Simulation summary

NbBe₁₂ intermetallic (No. 139), r2SCAN structure by r2SCAN + spin-orbit coupling + Boltzmann transport with a constant mean free path (remark: the same calculation in r2SCAN missed its lab check) => apparent carrier density 1/(e·abs(⟨RH⟩)) at 295 K 1.37 ×10²² cm⁻³, Hall mobility at 295 K divided by the mean free path in nm 2.84 cm2/V·s